{"compound": "single Sb atom on free-standing graphene with a six-atom vacancy (one ring removed) whose 6 edge atoms are substituted by O", "method": "rev-vdW-DF2 on r²SCAN+rVV10 geometries", "remark": "not checked against measurements; assumes that the spin changes freely", "penetration barrier through the sheet from the landing site [eV]": 1.10}
{"compound": "clean Rh(111)", "system": "O atom (bonded to S, and to Rh of the surface) of intact adsorbed SO2, adsorbate coverage of 1.01 per nm²", "method": "r²SCAN ΔSCF on r²SCAN+rVV10 geometries", "remark": "not checked against measurements", "O 1s core-level shift (CLS) from O bound to S in gas-phase SO₂ after conversion to the vacuum scale by adding the adsorbate-free surface's work function [eV]": -4.60, "initial-state term of ΔE_B(O 1s) relative to O attached to S in SO₂ gas, after adding the work function Φ of the adsorbate-free surface [eV]": -0.54, "O 1s core-level shift minus its initial-state part, both relative to O bonded to S in gas-phase SO₂ and with the adsorbate-free surface work function added [eV]": -4.06}
{"compound": "non-crystalline Al₃O₃N", "system": "one He atom, lowest-energy interstitial site of one cell, centre 2.26 Å from the nearest pristine host atom, shortest contact with the host He···O 2.35 Å", "method": "rev-vdW-DF2 on r²SCAN+rVV10 geometries", "remark": "not checked against measurements; a learned potential made the glass", "solution energy (relative to the free gas, negative if bound) [eV]": 0.38}
{"compound": "amorphous MoO₃ with an OH density of 4.1 nm⁻², as a model of native Mo oxide", "system": "reaction O-H* + Hf(NMe2)4 → O-Hf(NMe2)3* + HNMe2 (Hf(NMe2)4 = tetrakis(dimethylamido)hafnium) at a full inhibitor layer of acetic acid (bound by AcOH + OH* → C2H3O2* + H2O; 4.1 per nm²), less one molecule per cell,, A = 1.46 nm² per cell", "method": "optB88-vdW//r²SCAN+rVV10", "remark": "not checked against measurements; a structure isn't fully relaxed; its electronic state is in doubt; one patch of a glass that a learned potential made; the reference layer relaxed to a lower form", "reaction energy from the separated reactants to the adsorbed products [eV]": -2.86}
{"compound": "H⁺ release in aqueous medium ([RuO₄] + H₂O ⇄ [RuO₄(OH)]⁻ + H⁺)", "method": "PBE0-D3(BJ)/SMD//B3LYP-D4 with 12 explicit outer waters", "remark": "the same calculation in ωB97M-V/SMD missed its lab check; the method's mean absolute error on like measurements is 2.2 log units; a relaxation didn't converge", "pKa (25 °C)": 14.6}
{"compound": "monoclinic zirconium(IV) oxide", "system": "Ga interstitial, most stable configuration on the diffusion path", "method": "DFT-r2SCAN", "remark": "a rival form or path lies close; not checked against measurements", "lowest principal value of the elastic dipole tensor for q = +3, E_F = E_VBM (positive = expansive) [eV]": -0.9, "intermediate principal value of the elastic dipole tensor (positive = expansive) for charge state +3, Fermi level at the VBM [eV]": 11.1, "largest elastic dipole eigenvalue at charge +3, Fermi energy at the valence-band maximum (positive if the lattice expands) [eV]": 20.3}
{"compound": "clean Mo(110)", "system": "reaction [C2H5O]* + Mo(CO)6 → [C2H5O]Mo(CO)5* + CO at a full inhibitor layer of ethanol (bound by EtOH → C2H5O* + ½ H2; 5.9 per nm²), A = 1.54 nm² per cell", "method": "rev-vdW-DF2//r²SCAN+rVV10", "remark": "not checked against measurements; the top may be a constrained point on the way into the layer", "apparent barrier (transition state vs. separated reactants) [eV]": 1.81}
{"compound": "dissociation of gaseous InCl₂(PH₃) into InCl₂ and PH₃", "method": "CCSD(T)//ωB97X-D3(BJ)", "remark": "not checked against measurements", "bond dissociation energy at 0 K [eV]": 0.43}
{"compound": "beta-Ga2O3", "space_group": "C2/m", "system": "F on O's site next to N on O's site, charge +1, spin 1/2, on the O site with 3 Ga at a mean 1.91 Å and the O site with 3 Ga at a mean 1.87 Å, about C1 symmetry, nucleus: Ga with 1 N at 1.93 Å and 4 O at 1.94 to 2.08 Å, 1.93 Å from the atom with the most spin", "method": "DFT-HSE06", "remark": "the isotropic part lacks core polarization", "⁶⁹Ga isotropic hyperfine coupling [MHz]": -134, "Ga-69 dipolar hyperfine constant A_dip (A∥ = A_iso + 2A_dip) [MHz]": 2.26}
{"compound": "the reactant complex of the gas-phase oxidative addition Mo(CO)5 + HI → MoHI(CO)5", "system": "singlet", "method": "ωB97X-D3(BJ)", "molar entropy at 298 K and 1 bar referenced to the isolated reactants [J/(mol K)]": -125.0, "net charge of the first reactant fragment from Hirshfeld population analysis [e]": -0.21}
{"compound": "reaction of Sn(OH)₃(NHSn(OH)₃) with H₂O in water to yield Sn(OH)₃(NH₂) and Sn(OH)₄", "system": "solutes in molecular (undissociated) form, 1 M in pure water, implicit solvation only", "method": "DLPNO-CCSD(T)/CBS//B3LYP-D4 plus ωB97M-V/SMD solvation", "remark": "checked against only a few measurements", "ΔG at 25 °C [kJ/mol]": -15.2}
{"compound": "polar orthorhombic (Pca2_1) HfO₂, Al on 3.12% of cation sites, Sc on 3.12% of cation sites, compensating O vacancies on 1.56% of O sites", "system": "zero stress, one Hf₃₀AlScO₆₃ special quasirandom structure (SQS)", "method": "DFT-PBEsol", "remark": "not checked against measurements", "lattice parameter a [angstrom]": 5.224, "b lattice parameter [angstrom]": 5.012, "unit-cell parameter c [angstrom]": 5.032}
{"compound": "Lu₂CoGa₈", "space_group": "No. 123", "system": "at the r2SCAN equilibrium geometry", "method": "r²SCAN + SOC + Boltzmann transport with a constant mean free path", "remark": "the same calculation in r2SCAN missed its lab check; so anisotropic that a polycrystal's value can lie far from the mean", "apparent carrier concentration from the magnitude of the mean Hall coefficient at 295 K [×10²² cm⁻³]": 2.37, "Hall mobility per nanometre of carrier mean free path (T = 295 K) [cm²/(V s)]": 1.87}
{"compound": "gallium(III) antimonide (GaSb)", "system": "Zn atom occupying a Ga lattice site, chemical potentials referenced to the elemental phases", "method": "DFT-HSE06", "remark": "an unsure finite-size correction; not checked against measurements", "ΔH_f (E_F = E_VBM + E_g/2) [eV]": 0.15, "energetically most favorable charge state, Fermi level halfway between VBM and CBM [e]": -1, "formation energy in the -1 charge state with the Fermi level at the valence band maximum [eV]": 0.59}
{"compound": "isolated neutral Mn–Hf atom pair", "system": "lowest state found, a positive value means Hf is the positive end of the dipole", "method": "scalar-relativistic r²SCAN", "μ(R = 0.3 Å) [D]": -0.07, "μ(R = 0.35 Å) [D]": 0.82, "μ(R = 0.4 Å) [D]": 0.50, "μ(R = 0.45 Å) [D]": -2.47, "μ(R = 0.5 Å) [D]": 0.47, "μ(R = 0.6 Å) [D]": 1.70}
{"compound": "niobium disilicide (NbSi₂)", "space_group": "No. 181", "system": "(101̄1) slab, outer planes as cut: Si/NbSi/Nb/NbSi at depths of 0.0/0.5/1.1/1.7 Å", "method": "RPBE//rev-vdW-DF2", "remark": "not checked against measurements", "surface energy (at mid-range chemical potentials) [J/m^2]": 1.92}